Simulation summary

PBE predicts that an atomically thin sheet of VS2 has a largest spin moment on one atom of 0.906 μB.